Simulation summary

A (010)-oriented surface of Y$_3$Si [Pnma, No. 62] (Y-terminated, with YSi beneath) was studied in r2SCAN meta-GGA, where its direction-averaged surface stress (tensile positive) equals 1.5 N/m. Within r2SCAN meta-GGA, a (010)-oriented surface of AgPSe [Pnma, No. 62] (AgPSe-terminated, with AgPSe beneath) is found to have a direction-averaged surface stress (tensile positive) of 0.4 N/m. A (10$\bar{2}$)-oriented surface of SrSbAs [P2$_1$/m, No. 11] (Sb-terminated, with Sr beneath) was studied in r²SCAN+rVV10, where its direction-averaged surface stress (tensile positive) equals 0.4 N/m. A (100)-oriented surface of CaNiIn$_5$ [P4/mmm, No. 123] (terminated by half a layer of In, with CaNiIn$_2$ beneath) was studied in r2SCAN meta-GGA, where its direction-averaged surface stress (tensile positive) equals 1.0 N/m. A (110)-oriented surface of C15 LaMg$_2$ (terminated by half a layer of Mg, with LaMg beneath) was studied in r2SCAN meta-GGA, where its direction-averaged surface stress (tensile positive) equals 0.4 N/m. A (10$\bar{1}$2)-oriented surface of ZnFeIrO$_6$ [P$\bar{3}$1c, No. 163] (O-terminated, with 2 O, O and FeIr beneath) was studied in r2SCAN meta-GGA, where its direction-averaged surface stress (tensile positive) equals 1.5 N/m. A (100)-oriented surface of Zr$_3$Sb [I$\bar{4}$, No. 82] (ZrSb-terminated, with Zr beneath) was studied in r2SCAN meta-GGA, where its direction-averaged surface stress (tensile positive) equals 2.1 N/m. Within r²SCAN+rVV10, a (001)-oriented surface of Rb$_2$AgAsS$_4$ [P$\bar{1}$, No. 2] (S-terminated, with Rb beneath) is found to have a direction-averaged surface stress (tensile positive) of 0.2 N/m. Within r2SCAN meta-GGA, a (101)-oriented surface of MgPt$_5$P [P4/mmm, No. 123] (terminated by half a layer of Pt, with Pt and Pt beneath) is found to have a direction-averaged surface stress (tensile positive) of 0.5 N/m. The (110) surface of Mn5Co3 [Cmmm] (ending in half a plane of Mn over Co) was studied in r2SCAN meta-GGA, where its direction-averaged surface stress (tensile positive) equals 1.2 N/m. Within r²SCAN+rVV10, the (10-10) surface of CaAgBi [P63mc] (ending in half a plane of Ca over AgBi) is found to have a direction-averaged surface stress (tensile positive) of -0.7 N/m. Within r²SCAN+U, a (112)-oriented surface of ZrVO$_4$ [I4$_1$/a, No. 88] (O-terminated, with 2 O beneath) is found to have a direction-averaged surface stress (tensile positive) of 1.0 N/m. A (100)-oriented surface of Pd$_5$GaP [P4/mmm, No. 123] (terminated by half a layer of Pd$_2$Ga, with Pd$_3$P beneath) was studied in r2SCAN meta-GGA, where its direction-averaged surface stress (tensile positive) equals 1.2 N/m. Within r2SCAN meta-GGA, the (110) surface of Pd3S [Cmcm] (ending in Pd over S, Pd and 2 Pd) is found to have a direction-averaged surface stress (tensile positive) of 1.3 N/m. Within r2SCAN meta-GGA, a (1114)-oriented surface of La$_3$Ni$_4$P$_4$O$_2$ [I4/mmm, No. 139] (P-terminated, with LaNi$_2$P beneath) is found to have a direction-averaged surface stress (tensile positive) of 0.4 N/m. A (100)-oriented surface of Cu$_2$Fe$_2$Ge$_4$O$_{13}$ [P2$_1$/m, No. 11] (O-terminated, with half a layer of Ge, 2 O, half a layer of Ge, half a layer of Ge and Ge beneath) was studied in r²SCAN+U, where its direction-averaged surface stress (tensile positive) equals 2.0 N/m.